Formula, Space group, System, Method, Average volume per atom [A^3/atom]
TiTaCo₄Ni₂, Pmm2, -, EAM (force field), 12.3
Co₃Cu, P6̄m2, +0.8% biaxial strain in the (0001) plane, MEAM (force field), 11.4